According to hybrid DFT (HSE06), Br6Cs2I3Rb (C2/m) has an energy of mixing from CsIBr2 and RbIBr2 in the R-3m structure of 0.337 meV/atom.